| compound | space group | method | remark | energy of mixing from Mg3PAs and Mg3PSb in the Cmme structure [meV/atom] |
|---|---|---|---|---|
| Mg6P2SbAs | C2/m | PET-OMAD-S (machine-learned potential) | doubtful: the cell and its end members may not have kept one structure | 3.237 |